Simulation summary

At the transition-state theory on r²SCAN+rVV10 (no better than guessing on published processes) level, the initial uptake of tetrakis(dimethylamido)hafnium after the inhibitor 3-hexyne (100 Pa; a layer with a one-molecule gap in each cell wherever it stays) on clean Ru(0001) surface versus an a-HfO2 surface with 6.7 OH groups per nm² (precursor gas at 10 Pa) (remark: this method missed its lab check on sticking probabilities; first steps on ideal surfaces, not a film's selectivity; one patch of a glass that a learned potential made; this approach missed its lab check on selectivity; uptake on Ru(0001) is rough) shows a decadic logarithm of the uptake rate ratio r(Ru(0001))/r(HfO2) at 150 °C of -12.0, a decadic logarithm of the uptake rate ratio r(Ru(0001))/r(HfO2) at 250 °C of -11.8 and a decadic logarithm of the uptake rate ratio r(Ru(0001))/r(HfO2) at 350 °C of -11.5.